r2SCAN run on ZrTi2Nb6 intermetallic in C2/m, No. 12, (110)-oriented surface, film thickness 8.3 Å finished: electronic density of states near the Fermi level (within about 0.2 eV) = 1.166 states/eV per atom
PBEsol run on TaNiGe in Pnma, (001) surface, 14.2 Å film finished: electronic density of states near the Fermi level (within about 0.2 eV) = 0.765 states/eV per atom
HSE06 run on Ru4CuAl5 intermetallic in P4/mmm, No. 123, (101)-oriented surface, film thickness 11.8 Å finished: electronic density of states near the Fermi level (within about 0.2 eV) = 0.302 states/eV per atom
HSE06 run on Zr5Zn intermetallic in P4/mmm, No. 123, (110)-oriented surface, film thickness 4.5 Å finished: electronic density of states near the Fermi level (within about 0.2 eV) = 0.952 states/eV per atom